trigonal Y2Ge2O5 [P-3m1] by rev-vdW-DF2 => cell volume per atom 15 Å3/atom